Simulation summary

wurtzite AlN (P63mc), C on N's site next to C on N's site, charge +3, spin 1/2, about Cs symmetry, nucleus: Al with 3 N at 1.85 Å and 1 C at 2.24 Å, 3.15 Å from the atom with the most spin, mean of 2 alike by DD-PBE0 on HSE06 geometries (remark: the isotropic part lacks core polarization) => ²⁷Al Fermi contact coupling A_iso 7.02 MHz, b(²⁷Al) = (A_∥ − A_iso)/2 2.78 MHz